[r2SCAN molecular dynamics] H-terminated Si0.5Ge0.5(100)-(2×1) (one H per dimer atom) after addition of 3.3 HCl per nm², recoil ejection of Cl from the surface, kick along the outward normal to the Cl atom, which has 1 Cl-Si bond to the surface and is outermost, 1.22 nm² cell at 0 K, one trajectory after a recoil of 4.246 eV, the departing fragment being the kicked atoms with any ligands that hung on them, less any that have broken away: magnetic moment within the departing fragment's atomic spheres (at 10.69 fs) = 0.00 μB, magnetic moment within the departing fragment's atomic spheres (at 23.46 fs) = 0.00 μB, magnetic moment within the departing fragment's atomic spheres (at 38.86 fs) = 0.00 μB, magnetic moment within the departing fragment's atomic spheres (at 78.46 fs) = 0.07 μB, magnetic moment within the departing fragment's atomic spheres (at 135.66 fs) = 0.07 μB
[r2SCAN+rVV10] Ge(001)-2x1:Cl, reaction Ge2H6(g) + Cl* → GeH3* + GeH3Cl(g) (exchange with a surface group; the two bonds swap partners) at a surface Ge atom, 2.56 nm² cell (remark: the saddle covers only a later part of the step): zero-point correction to the activation barrier (from the adsorbed state) = -0.04 eV, zero-point correction to the transition-state energy (relative to the separated reactants) = -0.02 eV
[r2SCAN on HSE06 geometries] monoclinic HfO2 [P21/c, no. 14], Y(Hf)-S(O), charge 0, spin 1/2, on the O site with 3 Hf at a mean 2.08 Å, about C1 symmetry, nucleus: Y with 6 O at 2.16 to 2.32 Å and 1 S at 2.90 Å, part of the defect, 2.9 Å from the atom with the most spin (remark: this charge is never the stable one; the isotropic part lacks core polarization): isotropic ⁸⁹Y hyperfine coupling a = -4.28 MHz, axial ⁸⁹Y hyperfine coupling b (A∥ = a + 2b) = -1.75 MHz
[optB88-vdW on rev-vdW-DF2 geometries] bare Ir(111), ordered monolayer of the sulfonic acid C18H38O3S (R-SO3H → RSO3* + ½ H2, R = octadecyl), 4.49 molecules per nm², 2 per cell (remark: not checked against measurements; a thicker slab probably binds a little more strongly): reaction energy per molecule (from the uncoated surface and the gas, negative if favourable) = -3.14 eV
[PBEsol on HSE06 geometries] HfSiO4 [I41/amd, no. 141], H(i)-F(O), charge +1, spin 1/2, about C1 symmetry, nucleus: O with 1 Si at 1.64 Å and 2 Hf at 2.14 to 2.27 Å, 2.19 Å from the atom with the most spin (remark: this charge is never the stable one): isotropic ¹⁷O hyperfine coupling a = -23.4 MHz, axial ¹⁷O hyperfine coupling b (A∥ = a + 2b) = -7.90 MHz, net spin on the atom (in its Voronoi cell) = 0.047 electrons
[r2SCAN on HSE06 geometries] wurtzite AlN, Ti(Al)-Mg(Al), charge +1, spin 1/2, about Cs symmetry, nucleus: Al with 4 N at 1.89 Å, 2.87 Å from the atom with the most spin (remark: rough, as it's sensitive to the k-mesh; the isotropic part lacks core polarization): isotropic ²⁷Al hyperfine coupling a = 6.01 MHz, axial ²⁷Al hyperfine coupling b (A∥ = a + 2b) = 0.40 MHz
[r2SCAN ΔSCF on r2SCAN+rVV10 geometries] hydroxylated (0001) surface of hexagonal La2O3 with 10.0 OH groups per nm², surface O atom (bonded to 2 La, and to Zr of the adsorbate; 0.1 Å below the adsorbate-free surface's top heavy atom; one of 2 alike) beside the adsorbed product of the step O-H* + O-Zr(NMe2)3* → (O)2Zr(NMe2)2* + HNMe2 (earlier: Zr(NMe2)4 binds at O-H and loses NMe2 as HNMe2), coverage 0.83 per nm² (remark: its lab check passed, but had no case like this; one of several forms of this termination; the surface is metastable, as it has a lower form; the substrate's O line converged slowly; the product may have lower forms): initial-state part of the O 1s shift (relative to the substrate's own line) = 0.15 eV
[DFT-r2SCAN] solute In at the Σ9 (111)/(-1-15) asymmetric grain boundary ([1-10] tilt axis) in fcc copper, one solute atom per 1.00 nm² (remark: only its sign was checked against measurements): Rice-Wang change in the work of separation per solute atom (negative if embrittling) (solute left where the cleavage finds it) = -0.58 eV, change in the work of separation per area (solute left where the cleavage finds it) = -0.09 J/m²
[rev-vdW-DF2] HCN(ads) → CH(ads) + N(ads) on NbSi2(10-12) (Si termination, Si precoverage 3.9 nm⁻²), 1.53 nm² cell (remark: this method missed its lab check on clean surfaces' barriers; the surface itself rearranges; an adsorbed state may be short-lived; the search may have missed a lower arrangement of the layer): reverse activation barrier from the separately adsorbed products = 2.11 eV
[RPBE//r2SCAN+rVV10] F-Si(100) surface (2×1, 1 F on each dimer atom), etch step (*Si)2SnF2 → the surface without it + SnF2(g) (SnF2 leaving; once the site has reacted with 1 F2; Sn in place of the reacting Si atom), 1.18 nm² cell (remark: not checked against measurements; the product is barely a minimum): reaction energy (to the adsorbed products, before desorption) = 0.52 eV
[RPBE] Cr diffusion along the (10-12)[1-210] symmetric tilt grain boundary in hcp Ru (remark: the same calculation in r2SCAN missed its lab check): segregation energy from its most stable site in bulk Ru (negative if bound) = -0.45 eV
[DFT-r2SCAN] amorphous InGaZnO4 with a low mass density of 4.75 g cm⁻³, O atom (neighbours Ga at 1.85 Å (which has 4 O), In at 2.10 Å (6 O), In at 2.18 Å (3 O); 3.72 Å from the defect) at an O vacancy holding one H (charge 0; as H on metal; the missing O was bonded to 1 In, 1 Ga and 1 Zn; nearest metals In at 2.1 Å, Zn at 2.1 Å, Ga at 3.0 Å, Ga at 3.5 Å and Zn at 3.7 Å) (remark: a learned potential made the glass; this form is never the stable one in HSE06): net s spin on the atom (in its PAW sphere) = 0.008 electrons, net p spin on the atom (in its PAW sphere) = 0.052 electrons
[DFT-PBEsol] wurtzite GaN with Zn on 8.33% of the cation sites and Si on 8.33% of the cation sites, (0001) film at 0% biaxial strain, one quasi-random Ga40Zn4Si4N48 cell, uniform polarization reversal through the layered hexagonal structure (remark: the same calculation in r2SCAN+rVV10 missed its lab check; real films switch at far lower fields): intrinsic coercive field from the path's steepest slope (forward) = 42.7 MV/cm, intrinsic coercive field from the path's steepest slope (backward) = 42.0 MV/cm
[r2SCAN on r2SCAN+rVV10 geometries] unsupported (-111) nanosheet comprising 6 cationic layers of m-Hf0.5Zr0.5O2 (P21/c), Hf and Zr in alternate planes, bare, doped with 1 Zn for Hf and 1 O vacancy per 44 Å² cell, dopants in the second cation layer (remark: the same calculation in r2SCAN+rVV10 missed its lab check): segregation energy from the film's middle (negative if favorable) = -0.424 eV per Zn
[rev-vdW-DF2//r2SCAN+rVV10] ZnF2(110) with a single ZnF2 unit added, ligand transfer F* + AlCl(CH3)2 → CH3* + AlFCl(CH3), which hands CH3 to the added Zn atom (originally bonded to 5 F), 1.65 nm² cell (remark: not checked against measurements): adsorption energy before reaction (negative if bound) = -2.09 eV
[rev-vdW-DF2] Al(CH3CH(CH2)CH3)3 adsorbed on Al-terminated θ-CuAl2(001) precovered with 2.7 (Cp) per nm², 1.83 nm² cell: Al-C bond length within the adsorbate = 2.01 Å, longest C-C bond length within the adsorbate = 1.54 Å